| Formula | Space group | System | Method | Remark | Result |
|---|---|---|---|---|---|
| monoclinic HfO2 | P21/c | Te on O's site, on the O site with 3 Hf neighbours at a mean 2.08 Å, net spin 0 μB at charge 0 and 1 μB at charge -1 | HSE06 hybrid DFT | - | configuration-coordinate difference ΔQ between the q = 0 and q = -1 equilibrium geometries 2.51 amu^½ Å; ΔR$_{max}$ between charge states 0 and -1 0.18 Å |
| beta-Si3N4 | P63/m | C on Si's site next to interstitial H, net spin 1 μB at charge -2 and 0 μB at charge -3, in a metastable form at charge -3 | DD-r2SCAN | it has rearranged away from the named sites; one charge is never the lowest (negative U) | configuration-coordinate difference ΔQ between the q = -2 and q = -3 equilibrium geometries 2.21 amu^½ Å; ΔR$_{max}$ between charge states -2 and -3 0.32 Å |
| 4H-SiC | P63mc | Ti on Si's site next to a vacancy of C, on the hexagonal site of C and the quasi-cubic site of Si, net spin 0 μB at charge +2 and 1 μB at charge +1 | DD-r2SCAN | - | configuration-coordinate difference ΔQ between the q = +2 and q = +1 equilibrium geometries 1.35 amu^½ Å; ΔR$_{max}$ between charge states +2 and +1 0.14 Å |